Simulation summary

Within HSE06, the neutral V<sub>Zr</sub> defect in Hf<sub>3</sub>Mg<sub>3</sub>Zr (space group P6<sub>3</sub>/m) (supercell size: 28 atoms) is found to have a density of electronic states g(E) within roughly 0.4 eV on either side of the Fermi level of 0.659 states/eV per atom. The Pb<sub>Zr</sub> defect in 1T-zirconium(IV) telluride (11.1% Pb doping) was studied in optB86b-vdW, where its density of electronic states g(E) within roughly 0.4 eV on either side of the Fermi level equals 0.384 states/eV per atom.